First-principles data

r2SCAN+rVV10 run on Ba2P in P63/mmc, no. 194 finished: mass per unit volume = 3.49 g/cm³, ΔE vs. competing phases = 143 meV/atom, cohesive energy of the solid = 3.58 eV per atom, N(E_F) = 0.40 per eV per atom
r²SCAN run on L10 FeNi in P4/mmm, no. 123 finished: incompressibility = 196 GPa
r²SCAN run on Ta7MoSi16 in P222, no. 16 finished: mass per unit volume = 8.69 g/cm³, ΔE vs. competing phases = 46 meV/atom, N(E_F) = 0.24 per eV per atom
HSE run on SrGe4O9 in P321, no. 150 finished: calculated E_g = 5.16 eV
r2SCAN+rVV10 run on Cs2HfI4Cl2 in C2/m, no. 12 finished: incompressibility = 13 GPa
r²SCAN run on BaTi6Tc4Bi2 in P4/mmm, no. 123, (001) surface finished: workfunction = 1.44 eV
r²SCAN run on Pt2GeSi in Pmn21, no. 31 finished: magnetic moment = 0.00 μ_B/atom
HSE run on BiMgO3 in R3 finished: calculated E_g^dir = 2.63 eV, calculated energy gap including spin-orbit interaction = 1.98 eV
r2SCAN+rVV10 run on La2Bi3RhTe9 in P31m, no. 157 finished: magnetic moment = 0.00 μ_B/atom
r2SCAN+rVV10 run on CdCl2·H2O in C2/m finished: atomic volume = 16.7 Å3/atom
r²SCAN run on lithium antimonate in R-3, no. 148 finished: electronic contribution to the dielectric constant from r2SCAN = 3.35
r²SCAN run on FeNiP in Pnma, no. 62 finished: incompressibility = 160 GPa